HSE12s run on orthorhombic MnPt3Cu(0 1 0) surface (space group Cmcm), 9.2 Å thick film (remark: not the ground state) finished: net moment = 0.99 μB per atom
DFT-r2SCAN run on tetragonal Co2AgCu(1 0 0) surface (space group I4/mmm), 8.9 Å thick film (remark: doubtful) finished: density of states within about 0.2 eV of the Fermi level = 0.468 states/eV per atom, spin polarisation near the Fermi level = -61.28 %
DFT-PBEsol run on Ge2SnSiO8 (space group Imm2) finished: mean electron mass = 0.25 electron masses
PBEsol+DMFT run on hexagonal Sr2FeGa3 (space group P63/mmc) (remark: not the ground state) finished: largest lasting moment of a d shell in the paramagnet = 1.589 μB, largest instantaneous moment of a d shell = 2.213 μB
SOGGA run on orthorhombic IrCo3Si2 (space group Pmc21), neutral Si antisite on the Co site (Si_Co) (next to 4 Co, 4 Ir and 5 Si), 24-atom simulation cell, with respect to the elemental phases (remark: doubtful: it includes the strain energy of another functional's geometry) finished: defect formation energy = 0.12 eV
optB88-vdW run on tetragonal LaIrSn3 (space group I4mm) (remark: doubtful: it includes the strain energy of another functional's geometry) finished: energy of formation = -0.38 eV per atom
DFT-PBEsol run on tetragonal Ta3Nb4Fe (space group P4/mmm), vanadium-for-Nb substitution (14-fold site), 1 in every 16 substituted finished: density of states within about 0.4 eV of the Fermi level = 1.097 states/eV per atom, spin polarisation near the Fermi level = 2.24 %, net spin moment of the cell = 1.922 μB, largest spin moment on one atom = 1.070 μB
TM run on tetragonal YCuBC (space group P4/nmm), Mn-for-Cu substitution (Mn_Cu), 1 in every 8 substituted (remark: doubtful: it includes the strain energy of another functional's geometry) finished: substitution energy = 0.09 eV